Computed values

| Formula | Space group | System | Method | Remark | Result |
|---|---|---|---|---|---|
| Ca3Pt2Ga9 | C2/m | Ta substituting for Ca (16-fold site), 1 in 6 | HSE | - | density of states within about 0.4 eV of the Fermi level 0.241 states/eV per atom |
| cubic RhHf2 | Fd-3m | scandium substitutional on hafnium (ScHf) (6-fold site), 1 in 16 | r2SCAN+SOC | doubtful: it includes the strain energy of another functional's geometry | substitution energy 0.02 eV |
| Cd4Hg3Te7 | Cm | Cl substituting for Te (site 1 of 7), 1 in 21 | mBEEF | - | calculated gap between filled and empty levels 0.000 eV |
| Al3GaSb3As | R3m | neutral Al-on-As antisite, 32-atom cell, from the pure elements | r²SCAN | - | defect formation energy 3.07 eV |
| Rb2LiLuCl6 | Fm-3m | - | r²SCAN | - | calculated widest gap near the Fermi level 5.857 eV; calculated gap between filled and empty levels 5.857 eV |
| tetragonal AgZr4 | I4/mmm | - | MEAM (force field) | - | volume 22.1 Å³/atom |
| triclinic ordered Cd0.5Hg0.25Zn0.25S | P1 | neutral vacancy on the mercury sublattice (VHg), 32-atom cell | r2SCAN+rVV10 | doubtful: the moment doesn't fit the electron count, so bands are partly filled on this k-mesh | calculated widest gap near the Fermi level 1.300 eV; calculated gap between filled and empty levels 0.000 eV |
| RbSr2BiO5 | Immm | - | r²SCAN | - | lattice constant a 4.233 Å; lattice constant b 6.322 Å; lattice constant c 11.59 Å |
| SbSeCl | - | two-dimensional crystal | MS1 | doubtful | electron affinity 4.43 eV |
| rhombohedral ordered In0.25Al0.75P0.5Sb0.5 | R3m | (11-20) slab, 4.2 Å film | N12-SX | - | calculated smallest direct gap 2.469 eV |
| Zr5Ti5Ge6 | Amm2 | - | r²SCAN | - | density of states within about 0.4 eV of the Fermi level 0.584 states/eV per atom |
| orthorhombic ordered PtGe0.5Si0.5 | Pmc21 | (100) slab, 9.1 Å film | MACE-MPA-0 (machine-learned potential) | - | surface energy 1.22 J/m2 |